{"compound": "SnSi5C6", "space_group": "P3m1, #156", "method": "PBEsol", "wavenumber of the lowest-lying optical phonon at the Brillouin zone centre (negative if imaginary) [cm^-1]": 92.13, "average high-frequency dielectric constant": 7.631, "κl,avg (300 K) [W m⁻¹ K⁻¹]": 143.9, "κL perpendicular to c at 300 K [W m⁻¹ K⁻¹]": 190.0, "directionally averaged lattice thermal conductivity at 300 K without isotope scattering [W m⁻¹ K⁻¹]": 178.6, "polarization-averaged long-wavelength refractive index": 2.763}
{"compound": "scandium oxysulphide", "space_group": "P-3m1, #164", "method": "r2SCAN", "compression modulus [GPa]": 150}
{"compound": "Y4SeS3Cl4", "space_group": "Fmm2, #42", "method": "r2SCAN", "remark": "doubtful", "directional harmonic mean hole mass ⟨1/mh*⟩⁻¹ [m₀]": 0.612}
{"compound": "PtRu2", "space_group": "Immm, #71", "method": "PBEsol", "bulk resistivity at room temperature [μΩ cm]": 9.1}
{"compound": "AlCu2BSe4", "space_group": "I-4, #82", "method": "PBEsol", "me* [m₀]": 0.13}
{"compound": "SrBiSbSnO6", "space_group": "R3, #146", "method": "LDA", "cell volume per atom [Å³ per atom]": 15.0}
{"compound": "Cd3ZnO4", "space_group": "Pm", "system": "+1.8% shear strain between [001] and [010]", "method": "PBEsol", "ΔE vs. the undeformed cell [meV/atom]": 0.276, "shear stress [GPa]": 0.333}
{"compound": "ordered Ga0.5Al1.5PBi", "space_group": "R3m, #160", "system": "(0001) plane strained biaxially by +1.5%, remaining dimensions unchanged", "method": "HSE03", "ΔE vs. the undeformed cell [meV/atom]": 4.985, "direction-averaged in-plane stress σip (positive for tension) [GPa]": 1.988}
{"compound": "CdFeRhSc", "space_group": "I-4m2, #119", "method": "PBEsol", "cell volume per atom [Å³ per atom]": 15.5}
{"compound": "ordered CdCl1.5Br0.5", "space_group": "Pmm2, #25", "method": "r2SCAN+D3(BJ)", "remark": "without LO-TO splitting", "maximum zone-center phonon frequency (no LO-TO splitting) [cm^-1]": 245}
{"compound": "lunar caustic", "space_group": "R-3c, #167", "system": "sheared by +1.5% between the [0001] and [11-20] axes", "method": "HSE06", "calculated VBM–CBM gap [eV]": 3.36}
{"compound": "ZnMg5O6", "space_group": "P-4m2, #115", "method": "PBEsol", "formation energy from the elements [eV atom⁻¹]": -2.38}
{"compound": "Al2Sc", "space_group": "P6/mmm, #191", "method": "HSE06", "calculated VBM–CBM gap [eV]": 0.00, "measured": "Al2Sc (C15 (Cu2Mg type), Fd-3m): band gap 0 eV (a metal, no gap)"}
{"compound": "InBaAs", "space_group": "P3m1, #156", "method": "rSCAN", "directional harmonic mean hole mass ⟨1/mh*⟩⁻¹ [m₀]": 0.332}
{"compound": "Ga2Al4N3As3", "space_group": "Cm", "method": "PET-MAD-S 1.6 (machine-learned potential)", "formation energy from the elements [eV atom⁻¹]": -0.58}
{"compound": "fct PtCo", "system": "ε_[001] = +1%, uniaxial", "method": "PBEsol", "wavenumber of the lowest-lying optical phonon at the Brillouin zone centre (negative if imaginary) [cm^-1]": 158.7}